Calculated properties

HSE06 predicts that a magnesium dopant on a silicon site complexed with hydrogen in an interstitial position (Mg(Si)–H(i)) in 4H-SiC (P63mc) (ground-state configuration in each charge state) (remark: not checked against measurements) has an ε(+/0) − E_v of 0.28 eV, a rate of change with pressure of E_T − E_V for the (+1/0) level of 5 meV/GPa and a pressure coefficient of E_C − ε(+1/0) of -2 meV/GPa. DD-r2SCAN gives a nitrogen dopant on an oxygen site complexed with a zinc dopant on an indium site (NO–ZnIn) in bixbyite In2O3 (Ia-3) (ground-state configuration in each charge state) (remark: its two charges lie on unlike sites or axes; not checked against measurements) an ε(3+/2+) − E_v of 1.39 eV, a rate of change with pressure of E_T − E_V for the (+3/+2) level of -35 meV/GPa and a pressure coefficient of E_C − ε(+3/+2) of 70 meV/GPa. HISS gives a substitutional gold impurity complexed with a substitutional tin impurity (AuSi–SnSi) in Si (M_tot = 2 μ_B at q = +1, M_tot = 1 μ_B at q = 0) (remark: the spin is unsure; this method missed its lab check) an ε(+/0) − E_v of 0.46 eV and an E_c − ε(+/0) of 0.96 eV. DD-RSH-CAM + a hydrogenic model with r2SCAN's band mass predicts that an arsenic dopant on a tellurium site (AsTe) in Bi3SbTe6 (R-3m) (ordered alloy, Wyckoff position 6c coordinated by 3 Bi atoms at 3.07 Å on average) (remark: spin-orbit coupling matters here, and is left out; this method missed its lab check) has an ε(0/−) − E_v of 0.00 eV and an E_c − ε(0/−) of 0.56 eV. r2SCAN predicts that S on N's site next to interstitial H in wurtzite GaN (P63mc) (in its lowest form at each charge) (remark: the pair may not be bound; not checked against measurements) has an ε(2+/0) − E_v of 1.58 eV, a rate of change with pressure of E_T − E_V for the (+2/0) level of -5 meV/GPa and a pressure coefficient of E_C − ε(+2/0) of 40 meV/GPa. HSE06 predicts that interstitial Si in MgZnSe2 (P-4m2) (an ordered alloy) (remark: a lower state may be missing; a charge may not be stable; the host's gap may be too narrow; this method missed its lab check) has an ε(2+/+) − E_v of 1.59 eV, an E_c − ε(2+/+) of 1.35 eV, an ε(+/0) − E_v of 1.60 eV, an E_c − ε(+/0) of 1.34 eV, an ε(0/2−) − E_v of 2.89 eV and an E_c − ε(0/2−) of 0.05 eV. HSE06 predicts that argon in an interstitial position (Ar(i)) in alpha-Ga2O3 (remark: the carriers may be the host's own; a lower state may be missing; the host's gap may be too narrow; this method missed its lab check) has an ε(2+/0) − E_v of 2.58 eV and an E_c − ε(2+/0) of 2.06 eV. r2SCAN+rVV10 with HSE06 band edges gives nickel in an interstitial position (Ni(i)) in tellurobismuthite (Bi2Te3) (remark: a lower state may be missing; spin-orbit coupling matters here, and is left out; less sure for a partly filled d or f shell; a charge may not be stable; this method missed its lab check) an ε(2+/+) − E_v of 0.21 eV, an E_c − ε(2+/+) of 0.64 eV, an ε(+/0) − E_v of 0.45 eV and an E_c − ε(+/0) of 0.40 eV. HSE06 predicts that a potassium dopant on a beryllium site (KBe) in alpha-BeO (remark: the host's gap may be too narrow; not checked against measurements) has an ε(+/0) − E_v of 0.95 eV, an E_c − ε(+/0) of 8.62 eV, an ε(0/−) − E_v of 1.61 eV and an E_c − ε(0/−) of 7.95 eV. HSE06 gives interstitial W in MgAl2O4 spinel (Fd-3m) (remark: a lower state may be missing; spin-orbit coupling matters here, and is left out; less sure for a partly filled d or f shell; a charge may not be stable; the host's gap may be too narrow; this method missed its lab check) an ε(2+/+) − E_v of 5.48 eV, an E_c − ε(2+/+) of 1.71 eV, an ε(+/0) − E_v of 5.60 eV, an E_c − ε(+/0) of 1.58 eV, an ε(2−/3−) − E_v of 7.17 eV and an E_c − ε(2−/3−) of 0.01 eV. r2SCAN predicts that a manganese dopant on an aluminum site (MnAl) in rhombohedral AlLaO3 (M_tot = 3 μ_B at q = +1, M_tot = 4 μ_B at q = 0) (remark: this method missed its lab check) has an ε(+/0) − E_v of 2.41 eV and an E_c − ε(+/0) of 1.98 eV. r2SCAN with HSE06 band edges gives interstitial Pt in rhombohedral BaTiO3 (R3m) (remark: a lower state may be missing; spin-orbit coupling matters here, and is left out; less sure for a partly filled d or f shell; the host's gap is unsure) an ε(4+/3+) − E_v of 0.72 eV, an E_c − ε(4+/3+) of 3.24 eV, an ε(3+/2+) − E_v of 1.03 eV and an E_c − ε(3+/2+) of 2.93 eV. HSE06 predicts that a germanium dopant on a cadmium site (GeCd) in CdTe (ground-state configuration in each charge state) (remark: not checked against measurements) has an ε(+/0) − E_v of 0.72 eV, a rate of change with pressure of E_T − E_V for the (+1/0) level of 23 meV/GPa and a pressure coefficient of E_C − ε(+1/0) of 63 meV/GPa. Experiment gives CdTe (F-43m) a defect level below the conduction band of 0.95 eV (for Ge, deep donor, Cd site). HSE06 gives a gadolinium dopant on a titanium site (GdTi) in rutile TiO2 (P42/mnm) (remark: the host's gap is unsure; not checked against measurements; 4f levels left out) an ε(+/−) − E_v of 0.77 eV and an E_c − ε(+/−) of 2.64 eV. HSE06 gives interstitial As in rock-salt PbSe (Fm-3m) (remark: a lower state may be missing; spin-orbit coupling matters here, and is left out; this method missed its lab check) an ε(+/−) − E_v of 0.41 eV and an E_c − ε(+/−) of 0.31 eV. DD-r2SCAN gives a carbon dopant on an oxygen site (CO) in ordered Hf0.5Zr0.5O2 (Pc) (O site, CN = 2 Hf + 2 Zr, ⟨d⟩ = 2.19 Å, M = 1 μB (q = -1) and 0 μB (q = -2)) (remark: one charge is never the lowest (negative U)) an ε(−/2−) − E_v of 3.38 eV and an E_c − ε(−/2−) of 2.95 eV. HSE06 gives gold in an interstitial position (Au(i)) in cubic Sc2O3 (remark: a lower state may be missing; spin-orbit coupling matters here, and is left out; less sure for a partly filled d or f shell; the host's gap may be too narrow; this method missed its lab check) an ε(3+/2+) − E_v of 1.13 eV, an E_c − ε(3+/2+) of 4.59 eV, an ε(2+/+) − E_v of 1.53 eV, an E_c − ε(2+/+) of 4.19 eV, an ε(+/−) − E_v of 3.89 eV and an E_c − ε(+/−) of 1.83 eV. r2SCAN gives an aluminum dopant on a zinc site complexed with a gallium vacancy (AlZn–VGa) in ZnGaInO4 (P2/m) (ordered cations, spin moment of 1 μB in the -1 charge state and 0 μB in the -2 charge state) (remark: one charge is never the lowest (negative U); the same atoms are lower as another defect; this method missed its lab check) an ε(−/2−) − E_v of 0.67 eV and an E_c − ε(−/2−) of 1.12 eV. HSE06 gives a copper dopant on a zinc site complexed with a zinc vacancy (CuZn–VZn) in ZnO (M_tot = 3 μ_B at q = 0, M_tot = 2 μ_B at q = -1) an ε(0/−) − E_v of 0.77 eV and an E_c − ε(0/−) of 1.78 eV. G0W0@r2SCAN + r2SCAN+rVV10 relaxation energies predicts that nitrogen in an interstitial position (N(i)) in ordered AlSb0.5As0.5 (P-4m2) (atomically ordered alloy) (remark: a lower state may be missing; spin-orbit coupling matters here, and is left out; a charge may not be stable; not converged with the cell's size; not checked against measurements) has an ε(2−/3−) − E_v of 1.20 eV. rev-vdW-DF2 predicts that (CO)_S defect in isolated 1L 1T-SnS2 (remark: the same atoms are lower as another defect; such values missed their lab check) has an ε(2+/+) − E_v of -0.36 eV, an E_c − ε(2+/+) of 1.84 eV and an ε(+2/+1) vs. vacuum of -7.30 eV. r2SCAN predicts that a vacancy of Hf next to a vacancy of O in monoclinic HfO2 (P21/c) (on the O site with 3 Hf neighbours at a mean 2.08 Å, net spin 0 μB at charge -2 and 1 μB at charge -3, in a metastable form at charge -3) (remark: this method missed its lab check) has an ε(2−/3−) − E_v of 4.39 eV and an E_c − ε(2−/3−) of 0.19 eV. r2SCAN gives Na on Al's site in alpha-Al2O3 (R-3c) (net spin 2 μB at charge 0 and 1 μB at charge -1) (remark: less sure for a partly filled level; this method missed its lab check) an ε(0/−) − E_v of 0.57 eV and an E_c − ε(0/−) of 6.58 eV. r2SCAN with HSE06 band edges + a hydrogenic model with r2SCAN's band mass gives interstitial K in zinc-blende ZnSe (F-43m) (remark: a lower state may be missing; the host's gap may be too narrow) an ε(+/0) − E_v of 2.40 eV and an E_c − ε(+/0) of 0.02 eV. HISS gives a molybdenum dopant on a tin site (MoSn) in rutile SnO2 (M_tot = 1 μ_B at q = +1, M_tot = 2 μ_B at q = 0) (remark: this method missed its lab check) an ε(+/0) − E_v of 2.96 eV and an E_c − ε(+/0) of 1.09 eV. DD-RSH-CAM predicts that a cobalt dopant on a niobium site (CoNb) in ferroelectric NbLiO3 (R3c) (remark: less sure for a partly filled d or f shell; a charge may not be stable; this method missed its lab check) has an ε(0/−) − E_v of 2.41 eV, an E_c − ε(0/−) of 3.79 eV, an ε(3−/4−) − E_v of 5.76 eV and an E_c − ε(3−/4−) of 0.44 eV. HSE06 gives a substitutional boron impurity complexed with a substitutional sulfur impurity (BGe–SGe) in Ge (ground-state configuration in each charge state) an ε(+/0) − E_v of 0.41 eV, a rate of change with pressure of E_T − E_V for the (+1/0) level of -32 meV/GPa and a pressure coefficient of E_C − ε(+1/0) of 83 meV/GPa. rev-vdW-DF2 predicts that adsorbed S atom (S_ad) on free-standing monolayer 1T-PtSe2 (remark: such values missed their lab check) has an ε(0/−) − E_v of 2.01 eV, an E_c − ε(0/−) of -0.71 eV and an ε(0/-1) vs. vacuum of -3.85 eV. r2SCAN+rVV10 predicts that an adjacent in-plane (N_Te)2 pair in free-standing monolayer 2H-MoTe2 (remark: such values missed their lab check) has an ε(+/0) − E_v of -0.16 eV, an E_c − ε(+/0) of 1.33 eV, an ε(+1/0) vs. vacuum of -5.23 eV, an ε(0/−) − E_v of 0.78 eV, an E_c − ε(0/−) of 0.40 eV and an ε(0/-1) vs. vacuum of -4.30 eV. HSE06 gives iron in an interstitial position (Fe(i)) in luzonite-type Ga0.75Al0.25As (atomically ordered alloy) (remark: a lower state may be missing; less sure for a partly filled d or f shell; a charge may not be stable; this method missed its lab check) an ε(2+/+) − E_v of 0.24 eV and an E_c − ε(2+/+) of 1.44 eV. HSE06 gives a carbon dopant on a silicon site complexed with a titanium dopant on a silicon site (CSi–TiSi) in β-Si3N4 (ground-state configuration in each charge state) (remark: its two charges lie on unlike sites or axes; not checked against measurements) an ε(+/0) − E_v of 0.74 eV, a rate of change with pressure of E_T − E_V for the (+1/0) level of -42 meV/GPa and a pressure coefficient of E_C − ε(+1/0) of 56 meV/GPa. DD-RSH-CAM gives a palladium dopant on an antimony site (PdSb) in BiSbTe3 (P2/m) (atomically ordered alloy) (remark: an unsure finite-size correction; spin-orbit coupling matters here, and is left out; less sure for a partly filled d or f shell; a charge may not be stable; this method missed its lab check) an ε(−/3−) − E_v of 0.37 eV and an E_c − ε(−/3−) of 0.10 eV.